First-principles data

Sr3Pd4Bi2Sb2 (space group P-3m1); HSE; density of states within about 0.4 eV of the Fermi energy: 0.264 states/eV per atom
orthorhombic Ba₂Pt₄Ga₃Sb (space group C222), substitutional strontium impurity at the barium site, 1 in 6; r2SCAN+D3(BJ)-ATM; density of states within about 0.4 eV of the Fermi energy: 0.383 states/eV per atom
AlB2-type BaGa₂ (space group P6/mmm); HISS+SOC; calculated energy gap: 0.00 eV
tetragonal IrAuSn₄ (space group P4/mmm), (101) surface, 15.0 Å film; r²SCAN; avg. NN distance rNN: 2.756 Å; film thickness (nucleus to nucleus): 13.30 Å; shortest interatomic distance: 2.637 Å
LuAg4 (space group I4/m), (110) surface, 9.4 Å film; HSE; calculated energy gap: 0.00 eV
MgScHf (space group P4/nmm); PET-OMat-S (machine-learned potential); bulk modulus K: 58 GPa
orthorhombic Ba₂GaAsP (space group Pmmn), (100) surface, 6.4 Å film; WC; density of states within about 0.2 eV of the Fermi energy: 0.371 states/eV per atom
LaPd2Ga (space group P63/mmc), (10-10) surface, 11.4 Å film; HSE; calculated energy gap: 0.00 eV
orthorhombic Nb₃AsP₂ (space group Fdd2), (010) surface, 14.3 Å film; MACE-MPA-0 (machine-learned potential); specific surface energy: 1.71 J m-2
tetragonal Ag₄SnSb (space group P4/mmm); PET-OMAD-S (machine-learned potential); stiffness matrix element C11: 76.08 GPa; stiffness matrix element C12: 86.55 GPa; stiffness matrix element C13: 73.33 GPa; stiffness matrix element C33: 141.1 GPa; stiffness matrix element C44: 24.47 GPa
tetragonal Ti₂Ta₂Co (space group I4/mmm), neutral vacancy on the tantalum sublattice, 25-atom cell, from the pure elements; GGA-PBEsol; ΔEf: 2.11 eV
monoclinic TaNb₃As₂P₂ (space group Cm), (010) surface, 6.8 Å film; GGA-PBEsol; work function Φ: 4.72 eV
orthorhombic GaAlAsSb (space group Pmm2), neutral vacancy on the antimony sublattice (next to 2 Al and 4 Ga), 24-atom cell, from the pure elements; GGA-PBEsol; ΔEf: 1.00 eV
rhombohedral LaPdAuIn (space group R3m), substitutional nickel impurity at the gold site, 1 in 8; MACE-MPA-0 (machine-learned potential); substitution energy E_sub: 0.85 eV
tetragonal Rb₄HfTe₄ (space group I4̄2m), (110) surface, 5.2 Å film; HSE; specific surface energy: 0.19 J m-2
trigonal LaPtSbO₆ (space group P312), neutral vacancy on the antimony sublattice, 54-atom cell; PBE0; calculated largest energy gap near the Fermi level: 2.301 eV; calculated electronic gap between occupied and empty levels: 1.019 eV; total magnetic moment per cell: 1 μ_B; maximum local spin moment: 0.157 μ_B